HfPdCdZn (Pmmm, orthorhombic) by DFT (PBEsol) -> E$_{f}$ -0.27 eV/atom
Re3Ir (I4/mmm) by DFT (LDA) -> calculated energy band gap 0.00 eV
NbWS$_{4}$ (P-6m2, hexagonal) by DFT (LDA) -> calculated energy band gap 0.00 eV
SrPbPI, sheet by r²SCAN+rVV10 (remark: doubtful) -> conduction band minimum below the vacuum level 5.00 eV
VGeSe$_{4}$ (P-3m1, trigonal), superlattice, 2/2 stacking by optB86b-vdW -> spin polarisation of the electronic states near the Fermi level 38.93 %, largest on-site spin moment 1.077 μB
YAl$_{2}$SiGe (P3m1, trigonal), superlattice, 1/1 stacking by DFT (PBEsol) -> calculated energy band gap 0.00 eV
ordered InAl$_{0.5}$Ga$_{0.5}$O$_{3}$ (R3, rhombohedral), superlattice, 1/1 stacking by DFT (PBE) -> CBM effective mass 0.22 m_e
InGaP2 (Pmc21), 1 + 1 superlattice by hybrid DFT (HSE06) -> calculated energy band gap 1.68 eV [measured: Ga0.5In0.5P (alloy, F-43m): band gap = 1.98 eV]
WMoCo6 (P-6m2) by SevenNet-0 (machine-learned potential) -> E$_{f}$ -0.14 eV/atom
TaNbTiCN$_{2}$ (P1, triclinic), superlattice, 2/2 stacking by DFT (r2SCAN) -> E$_{f}$ -1.04 eV/atom
NaLaSn$_{2}$O$_{6}$ (P4/mmm, tetragonal) by DFT (LDA) (remark: doubtful: it includes the strain energy of another functional's geometry) -> E$_{f}$ -2.28 eV/atom
ordered Ta$_{0.5}$Nb$_{0.5}$As$_{0.25}$P$_{0.75}$ (Cm, monoclinic), superlattice, 1/1 stacking by SCAN -> N(E) within ~0.4 eV of E$_{F}$ 0.208 states/eV per atom